DFT results

Mn₂Pb₃Se₂Te₃ in R3m, No. 160 / SevenNet-l3i5 (machine-learned potential) (remark: not the ground state) / formation energy -0.3 eV per atom
BaScSe₂ in R3̄m, No. 166 / DFT-LDA / formation energy -1.9 eV per atom
AlPS₂TeSe in P1, No. 1, 2/2 superlattice / DFT (r2SCAN) / formation energy -0.5 eV per atom
InB₃Sb₂As₂ in Amm2, No. 38 / r2SCAN+D3(BJ) (remark: doubtful: it includes the strain energy of another functional's geometry) / formation energy 0.4 eV per atom
KLaO2 in P63/mmc / DFT (PBEsol) / formation energy -2.7 eV per atom
SrTaNO₂ in P4mm, No. 99 / DFT-LDA / formation energy -2.9 eV per atom
Sc₃InS in Pm3̄m, No. 221 / MS-PBEl / formation energy -0.9 eV per atom
Sb₂S₂Te in C2/m, No. 12 / PET-OMat-S (machine-learned potential) (remark: doubtful: it includes the strain energy of another functional's geometry) / formation energy -0.1 eV per atom
GaSBr in C2/m, No. 12 / DFT-LDA (remark: doubtful: it includes the strain energy of another functional's geometry) / formation energy -0.9 eV per atom
CdGa₄Sb₄S in R3m, No. 160 / PET-OMAD-S (machine-learned potential) / formation energy -0.2 eV per atom
Ta3Rh in Pm-3n / optB88-vdW / formation energy -0.3 eV per atom
LaZnAuAg in R3m, No. 160 / mBEEF / formation energy -0.5 eV per atom
IrRhPt4Al4 in C2/m / DFT (PBEsol) / formation energy -0.8 eV per atom
ordered SiSe₁.₅S₀.₅ in P2₁, No. 4 / r2SCAN+D4 / formation energy -0.6 eV per atom
In3Al2Sb5 in R3m / r2SCAN+D3(BJ)-ATM (remark: doubtful: it includes the strain energy of another functional's geometry) / formation energy -0.2 eV per atom
Ta₃VGa₄ in Cm, No. 8 / hybrid DFT (HSE06) / formation energy -0.3 eV per atom